Calculated properties

diffusion Monte Carlo on cohesion (with LDA's fixed nodes) predicts that MgSe [I-43m] has an atomisation energy per atom calculated with diffusion QMC of 3.43 eV atom⁻¹. In the lab, MgSe (phase not stated) shows a cohesive energy of 662 kJ/mol (heats of formation).